| crystal | symmetry | system | functional | remark | result |
|---|---|---|---|---|---|
| amorphous InGaZnO4 | - | O atom (neighbours Zn at 2.07 Å (which has 5 O), In at 2.09 Å (4 O), In at 2.12 Å (5 O), Zn at 2.13 Å (4 O); 2.48 Å from the defect) at an O vacancy holding one H (charge 0; as H on metal; the missing O was bonded to 2 In and 1 Zn; nearest metals In at 2.0 Å, In at 2.0 Å, Zn at 2.2 Å, Ga at 2.9 Å and Ga at 3.0 Å) | DFT (r2SCAN) | not checked against measurements; a learned potential made the glass; it may ionize in a larger cell; this form is never the stable one in HSE06 | isotropic ¹⁷O hyperfine coupling -27.9 MHz; principal ¹⁷O hyperfine value (smallest in size) -17.7 MHz; principal ¹⁷O hyperfine value (middle in size) -18.3 MHz; principal ¹⁷O hyperfine value (largest in size) -47.7 MHz |
| a-InZnO (In:Zn = 1:5) | - | Zn atom (neighbours O at 1.89, 1.90, 1.91 and 2.26 Å; nearest metal Zn at 2.89 Å; 2.17 Å from the defect) at interstitial H (charge +1; as a hydroxyl; nearest metals Zn at 2.2 Å, Zn at 2.4 Å, Zn at 2.4 Å, Zn at 2.7 Å and In at 2.7 Å) | LAK on r2SCAN geometries | such values missed their lab check; a learned potential made the glass; includes a lasting rearrangement of the glass | quadrupole coupling C_Q of ⁶⁷Zn 38.3 MHz; field-gradient asymmetry η 0.41 |
| elementary step CH2CHO* + O* → CH2CO* + OH* on Pt(111) | - | - | rev-vdW-DF2 | not checked against measurements | reaction energy (each species adsorbed separately) -0.63 eV |
| uncovered MgO(100) substrate | - | one impact of a neutral 15 eV Ar atom, incident along the normal, on a line that passes 1.09 Å from O at the top and 1.11 Å from Mg at the top, slab at 0 K, at the moment of the greatest force on the projectile | DFT (r2SCAN) | not checked against measurements; one trajectory, not a mean | potential energy (relative to the slab at rest and the projectile far away) 7.77 eV |
| boundary diffusion of Sn along the commensurate (coincidence) Cu(111)/3C-SiC(111) interface, Si termination | - | coincidence-site match of 13:9 surface cells, θ = 13.9°, SiC strain -1.4%, -1.4% | RPBE | the same calculation in r2SCAN missed its lab check; an idealized interface | energy of the substitutional Sn above the most stable state of Sn there 0.00 eV; energy of the pair of substitutional Sn and a vacancy on Cu sites above the most stable state of Sn there 0.60 eV |
| amorphous 3:2:1 indium-gallium-zinc oxide | - | In atom (with a share of the trapped electrons; neighbours O at 2.11, 2.22 and 2.25 Å; nearest metal In at 2.92 Å; 2.64 Å from the defect) at interstitial H (charge -1; as a hydroxyl; nearest metals Ga at 2.3 Å, Ga at 2.5 Å, In at 2.6 Å, In at 3.1 Å and In at 3.2 Å) | r2SCAN ΔSCF | not checked against measurements; a learned potential made the glass; metals trap two of the electrons, and in HSE06 such forms are almost never as stable as charge +1; includes a lasting rearrangement of the glass; without the cell's charged background, about 0.2 eV higher per unit of positive charge | core-level In 3d binding-energy shift (relative to its element's mean in the defect-free film) -0.24 eV |
| diamond cubic Si | - | Zn_Si–Cr_i pair, charge 0, spin 2, about Cs symmetry, nucleus: Cr with 1 Zn at 2.45 Å and 9 Si at 2.54 to 2.84 Å, part of the defect and with the most spin | DD-PBE0 on HSE06 geometries | transition-metal guests' couplings missed their lab check; the orbital term is left out, and may be large | isotropic ⁵³Cr hyperfine coupling a 13.6 MHz; axial ⁵³Cr hyperfine coupling b (A∥ = a + 2b) -2.62 MHz |
| a-GaZnO (Ga:Zn = 5:1) | - | Ga atom (bonded to 5 O; to 4 O without the defect; 3.45 Å from the defect) at interstitial H (charge -1; as H on metal; nearest metals Zn at 1.6 Å, Ga at 1.8 Å, Ga at 2.7 Å, Ga at 2.8 Å and Ga at 2.8 Å) | LAK on r2SCAN geometries | such values missed their lab check; a learned potential made the glass; usually not the lowest form at this charge | quadrupole coupling C_Q of ⁷¹Ga -7.7 MHz |
| transition state of the gas-phase ligand exchange W((CH3)3CN)2(N(CH3)2)2 + AlH3 → WH((CH3)3CN)2(N(CH3)2) + AlH2(N(CH3)2) | - | step 2 of 2 on the singlet surface | ωB97X-V | - | magnitude of the imaginary frequency 287 cm-1; W-Al distance (additional bond between the two reactants) 2.81 Å; W-Al Mayer bond order (additional bond between the two reactants) 0.21; N-Al distance (additional bond between the two reactants) 2.57 Å; N-Al Mayer bond order (additional bond between the two reactants) 0.25; total Hirshfeld charge on the first reactant's atoms 0.08 e |
| aqueous Si-Si hydrolysis in SiGe modeled as the SiF3-Si(GeH3)3 cluster | - | neat H₂O, associative path, 3 added explicit H₂O | PBE0-D3(BJ)/SMD//B3LYP-D4 | this method missed its lab check; the change with temperature is unreliable | log10 of the Eyring rate per bond in s⁻¹ (80 °C, in pure water) -0.1; log10 of the Eyring rate per bond in s⁻¹ (160 °C, in pure water) 0.6 |
| outward diffusion of F at the Si-terminated Mo3Si(110) surface | - | the most weakly bound atom of an adsorbed layer of 4.4 F atoms/nm² (3 per cell), with the others left on the surface, from its most stable site up to 2.15 Å deep to that on the surface | rev-vdW-DF2 | not checked against measurements; only for the fall into a nearer minimum, so the whole way out may be far slower; the saddle leads to a state with another adatom moved | rate prefactor (300 °C) 7.2e+12 s⁻¹ |
| Si at the Σ3 (110) twist grain boundary in bcc W | - | one solute atom per 0.85 nm² | RPBE | only its sign in r2SCAN was checked against measurements | Rice-Wang change in the work of separation per solute atom (negative if embrittling) (solute at its most stable site on either fracture surface) -1.24 eV |
| reaction Ti(CH3)2Cp2(g) + 16 SiH2I2(g) → TiSi2(s) + 2 SiI4(g) + 12 SiI2(g) + 12 CH4(g) | - | - | RPBE//rev-vdW-DF2 | this method missed its lab check, putting depositions too far uphill | electronic reaction energy -0.27 eV; reaction free energy with each gas at 1 bar (200 °C) -4.95 eV; reaction free energy with each gas at 1 bar (300 °C) -6.21 eV; reaction free energy with each gas at 1 bar (400 °C) -7.45 eV |
| uncovered (0001) face of ruthenium | - | C atom (bonded to 3 H and O) of intact adsorbed Hf(MeCp)2Me(OMe), adsorption density 0.63 nm⁻² | RPBE ΔSCF on r2SCAN+rVV10 geometries | not checked against measurements; partly dissociated, with a bond stretched by over 18%; at best metastable, as a reacted form is lower | core-level C 1s binding-energy shift (relative to C bonded to 3 H and O in gaseous Hf(MeCp)2Me(OMe), after adding the adsorbate-free surface's work function) -0.81 eV |
| a-GaZnO (Ga:Zn = 2:1) | - | Ga atom (with a share of the trapped electrons; neighbours O at 1.91, 1.93 and 1.96 Å; nearest metal Zn at 2.37 Å; 2.37 Å from the defect) at an O vacancy holding one H (charge -1; as H on metal; the missing O was bonded to 2 Ga and 1 Zn; nearest metals Zn at 1.8 Å, Ga at 1.8 Å, Ga at 2.4 Å, Ga at 3.0 Å and Ga at 3.2 Å) | DFT (r2SCAN) | such values missed their lab check; a learned potential made the glass; it may ionize in a larger cell; metals trap two of the electrons | quadrupole coupling C_Q of ⁷¹Ga 16.4 MHz; field-gradient asymmetry η 0.80 |
| bixbyite In2O3 | Ia-3 | Hf_In–Mg_In pair, charge +1, spin 1/2, on the In site with 6 O at a mean 2.18 Å and the In site with 6 O at a mean 2.19 Å, about C1 symmetry, nucleus: In with 6 O at 2.12 to 2.32 Å, 4.82 Å from the atom with the most spin | DD-PBE0 on HSE06 geometries | - | quadrupole coupling eQVzz/h of ¹¹⁵In -93.0 MHz; net spin on the atom (in its Voronoi cell) 0.000 electrons |